When interstitial Pt in β-Si3N4 (charge 0, atom: N with 3 Si at 1.76 to 1.77 Å and 1 Pt at 2.37 Å, 2.4 Å from the defect) is calculated with r²SCAN ΔSCF (remark: such values missed their lab check), the core-level N 1s binding-energy shift (relative to the same site in the perfect crystal) is 0.35 eV, the core-level N 1s binding-energy shift (relative to the mean over N's sites in the perfect crystal) is 0.45 eV, the initial-state part of the N 1s shift (relative to the same site in the perfect crystal) is 0.77 eV and the final-state (screening) part of the N 1s shift (relative to the same site in the perfect crystal) is -0.42 eV.

We ran HSE06 on r²SCAN geometries on an O atom (bonded to 1 In and 2 Zn; 1.84 Å from the defect) at interstitial H (charge +1; as a hydroxyl; nearest metals Zn at 2.5 Å, Ga at 2.6 Å, Zn at 2.6 Å, In at 2.6 Å and In at 2.8 Å) in underdense amorphous InGaZnO4 of density 4.75 g/cm³ (remark: such values missed their lab check; a learned potential made the glass) and found that its quadrupole coupling C_Q of ¹⁷O is 3.62 MHz.

When zinc blende Zn0.67Mg0.33O doped with Ti on 2.08% of cation sites, charge-compensated by cation vacancies on 2.08% of cation sites (fully relaxed, single Zn30Mg16TiO48 SQS) is calculated with r2SCAN (remark: not checked against measurements), the energy relative to the wurtzite phase is 34.0 meV per formula unit.

When a V_O centre in the near-interface region of the SiO2/4H-SiC(11-20) system (at a depth of 4.0 Å in amorphous SiO2 from interface 2, 2-fold coordinated by Si) is calculated with HISS (remark: one site in one model; shallow levels aren't counted), the stable charge with the Fermi level at the VBM of 4H-SiC is 2 e and the stable charge with the Fermi level at the CBM of 4H-SiC is 0.00 e.

We ran ωB97M-V//ωB97X-D3(BJ) on the protolytic ligand substitution of TiI4(g) with (CH3)2NNH2(g) that produces Ti(CH3N(CH3)NH)I3(g) and releases HI(g) (remark: this method missed its lab check on transition metals' reaction enthalpies) and found that its reaction enthalpy at 298 K is -26.4 kJ/mol, its Gibbs energy of reaction at 100 °C and 1 bar is -24.2 kJ/mol, its Gibbs energy of reaction at 200 °C and 1 bar is -23.9 kJ/mol, its Gibbs energy of reaction at 300 °C and 1 bar is -23.8 kJ/mol and its Gibbs energy of reaction at 400 °C and 1 bar is -23.9 kJ/mol.

We ran rev-vdW-DF2//r²SCAN+rVV10 on the etch step *TiCl + *Cl → TiCl2(g) (the Ti is an adatom, and takes Cl from the terrace) on Cl-covered Ti(0001) (3.4 Cl atoms per nm² on the terrace) (1.19 nm^2 surface supercell) (remark: not checked against measurements; its electronic state is in doubt; r2SCAN+rVV10's magnetism here may be an artefact) and found that its activation barrier is 0.19 eV and its reverse barrier (from the adsorbed products) is 0.11 eV.

When a Si dangling bond (backed by two Si and one Ge, a model of the Pb1 centre) near the interface of SiO2 on Si0.75Ge0.25(001) strained to Si (1.0 Å into the Si0.75Ge0.25 from interface 1, total charge 0, reaction: Si-H + H2O → Si-OH + H2) is calculated with HSE06 + transition-state theory with a kT/h prefactor (remark: one path at one site in one model; the products have a lower arrangement; not checked against measurements), the log10 of the zero-point-corrected reverse rate per second (at 125 °C) is -5.5 and the log10 of the zero-point-corrected reverse rate per second (at 400 °C) is 2.2.

When an O atom (bonded to 2 Ga and 1 Zn; 2.87 Å from the defect) at interstitial H (charge -1; as a hydroxyl; nearest metals Ga at 2.4 Å, Zn at 2.5 Å, Zn at 2.5 Å, Zn at 2.7 Å and Ga at 2.7 Å) in amorphous In-Ga-Zn-O (In:Ga:Zn = 1:3:2) is calculated with r2SCAN (remark: such values missed their lab check; a learned potential made the glass; metals trap two of the electrons, and in HSE06 such forms are almost never as stable as charge +1; includes a lasting rearrangement of the glass), the quadrupole coupling C_Q of ¹⁷O is 4.77 MHz and the field-gradient asymmetry η is 0.58.

We ran HSE06 (partly with r²SCAN force constants) + T-matrix on a B substitutional on Sb in cubic AlSb (in the q = -2 charge state) (remark: not checked against measurements; the defect's scattering is probably a little low; a weak resonance can come from the cell's size) and found that its resonant phonon-scattering frequency is 3.2 THz.

We ran r²SCAN+rVV10//rev-vdW-DF2 on CO2(ads) on CO-precovered Mo(110) with a CO areal density of 10.7 × 10^14 cm⁻² (cell cross-section 1.12 nm^2) (remark: the same calculation in rev-vdW-DF2 missed its lab check on clean surfaces; it binds differently on the clean surface) and found that its change in adsorption energy from the clean surface (positive if weaker) is 1.61 eV.

We ran ωB97M-V//ωB97X-D3(BJ) on the breakup of the free CBr⁺ molecular ion into atomic carbon and Br⁺ (remark: not checked against measurements) and found that its dissociation energy at 0 K is 6.34 eV.

We ran r²SCAN ΔSCF on a pair made of interstitial H and an As antisite on the Ga site in zinc-blende GaAs (No. 216) (charge +1, atom: As with 4 As at 2.48 to 3.05 Å, part of the defect) (remark: such values missed their lab check; one k-point can split like atoms by about 0.3 eV) and found that its core-level As 3d binding-energy shift (relative to the perfect crystal) is 1.33 eV, its initial-state part of the As 3d shift (relative to the perfect crystal) is 1.42 eV and its final-state (screening) part of the As 3d shift (relative to the perfect crystal) is -0.09 eV.

We ran harmonic transition-state theory on rev-vdW-DF2 on the reaction ring-C6* → chain-C6* on Al-terminated θ-CuAl2(001) (chain-C6: a chain of bare carbon atoms, ring-C6: a ring of bare carbon atoms) (remark: this method missed its lab check on barriers) and found that its log10 of the backward rate constant in s⁻¹ (300 °C) is -6.1.

We ran optB88-vdW//r²SCAN+rVV10 on the reaction [C2H6N]* + HfCpCl3 → Cl* + [C2H6N]Hf(C5H5)Cl2 (HfCpCl3 = trichloro(cyclopentadienyl)hafnium) at a full inhibitor layer of bis(dimethylamino)dimethylsilane (bound by SiMe2(NMe2)2 → SiC4H12N* + C2H6N*; 1.3 per nm²) on bare W(110) (1.48 nm² cell) (remark: not checked against measurements; the separated products may be too high) and found that its reaction energy (from the separated reactants to the separated products) is -0.03 eV.

When a regular Si-Si bond near the interface of SiO2 on Si(001) under 1.5% biaxial compression (1.5 Å into the Si from interface 1, at a site bonded to 1 O + 3 Si, Fermi level at the VBM of Si) is calculated with HSE06 (remark: one site in one model; a lower state of another sort isn't counted; not checked against measurements), the formation energy from the neutral site as built (charge 0) is 0.00 eV.

We ran LAK on r²SCAN geometries on InP:Ge (F-43m, [Ge] = 1.2×10²¹ cm⁻³, 6.25% of the P sublattice) (periodically repeated neutral impurity, at the pure host's r2SCAN+rVV10 lattice constants, SOC not included) (remark: not checked against measurements) and found that its shift on doping of the lowest level into which the valence band edge splits is -0.532 eV, its spectral weight of the lowest level into which the valence band edge splits is 18 %, its shift on doping of the second-lowest level into which the valence band edge splits is 0.304 eV and its spectral weight of the second-lowest level into which the valence band edge splits is 81 %.

When the gas-phase ion-pair dissociation e⁻ + WOBr3 → WOBr2⁺ + Br⁻ + e⁻ is calculated with PBE0-D3(BJ)//ωB97X-D3(BJ) (remark: not checked against measurements), the thermochemical threshold energy at 0 K is 8.44 eV.

We ran r²SCAN+rVV10 on one Cu atom on suspended single-layer 1H-WS2 with a vacancy cluster of one W plus three nearest-neighbour S atoms, cut from the top face (adsorption site on approach from below) and found that its Bader charge of Cu is 0.41 e, its Hirshfeld moment of Cu is 0.05 μB, its net spin moment is 1 μB, its shortest Cu-S distance is 2.18 Å and its shortest Cu-W distance is 2.90 Å.

When a gain peak (mostly the symmetric C-H stretch of CH2 bonded to two C) in the infrared difference spectrum (after less before, reacting groups only, field normal to the surface, 20 cm-1 line width) of the step O-H* + Si(nPr)Cl3 → O-Si(nPr)Cl2* + HCl on α-cristobalite SiO2(101) with 4.9 single silanols per nm² (1.6 nm² cell) is calculated with r²SCAN+rVV10 (remark: such values missed their lab check in r2SCAN+rVV10; the product may have lower forms), the harmonic wavenumber is 3015 cm-1.

When a C atom (in C9H24HfN3; bonded to 3 H and N; one of 3 alike) of the adsorbed product of the step Si-H* + Hf(NEtMe)4 → Si-Hf(NEtMe)3* + HNEtMe on Si(100)-(2×1), with one H on each dimer atom (coverage 0.85 per nm²) is calculated with r²SCAN ΔSCF on r²SCAN+rVV10 geometries (remark: not checked against measurements; the product may have lower forms), the core-level C 1s binding-energy shift (relative to C bonded to 3 H and N in gaseous Hf(NEtMe)4) is -0.37 eV, the initial-state part of the C 1s shift (relative to C bonded to 3 H and N in gaseous Hf(NEtMe)4) is 1.01 eV and the final-state (screening) part of the C 1s shift (relative to C bonded to 3 H and N in gaseous Hf(NEtMe)4) is -1.38 eV.

We ran rev-vdW-DF2 with spin-orbit coupling on AbA/CaC/AbA/BcB-stacked 4-layer MoS2 (stacking order: bottom → top, anions: uppercase) (remark: not checked against measurements) and found that its mean electrostatic potential at layer 2's atoms minus layer 1's (from the bottom) is 70.0 mV, its mean electrostatic potential at layer 3's atoms minus layer 2's (from the bottom) is -61.8 mV and its mean electrostatic potential at layer 4's atoms minus layer 3's (from the bottom) is -71.2 mV.

We ran optB88-vdW//rev-vdW-DF2 on an adlayer of acac on Si-terminated CoSi2(111) (1.12 nm² cell, acac: acetylacetonate) (remark: not checked against measurements) and found that its mean formation energy per adsorbate (0.9 per nm², against CH4(g), H2O(g) and H2(g)) is 4.09 eV, its mean formation energy per adsorbate (1.8 per nm², against CH4(g), H2O(g) and H2(g)) is 4.06 eV and its mean formation energy per adsorbate (2.7 per nm², against CH4(g), H2O(g) and H2(g)) is 4.11 eV.

We ran HSE06 at r²SCAN's lattice on a pair made of a C substitutional on O and a C substitutional on O in α-Al2O3 (No. 167) (charge -1, C1 symmetry, local vibrational mode: the highest of 2) (remark: its lab check passed, but had no case like this) and found that its harmonic wavenumber is 987 cm-1.

We ran harmonic transition-state theory on RPBE//rev-vdW-DF2 on CHNH(ads) → CNH(ads) + H(ads) on Si-terminated tetragonal WSi2(112) (remark: the surface itself rearranges; the barrier may be too low, as DFT didn't follow the whole path) and found that its log10 of the forward rate constant in s⁻¹ (200 °C) is 1.9, its log10 of the forward rate constant in s⁻¹ (300 °C) is 3.8, its log10 of the forward rate constant in s⁻¹ (400 °C) is 5.1 and its log10 of the backward rate constant in s⁻¹ (300 °C, per site at unit coverages) is 4.4.